First-principles data

| formula | symmetry | case | functional | result |
|---|---|---|---|---|
| Sn3Si7 | Imm2 | neutral Sn vacancy (site 1 of 3), 30-atom cell | PBEsol | N(E) within ~0.4 eV of EF 0.150 states/eV per atom |
| Li₂NiCuO₄ | P2/m, no. 10 | neutral Va(O) (3-fold site), 32-atom cell | HSE06 | N(E) within ~0.4 eV of EF 0.053 states/eV per atom; spin polarisation in the vicinity of the Fermi level -76.27 %; maximum local spin moment 0.853 Bohr magnetons |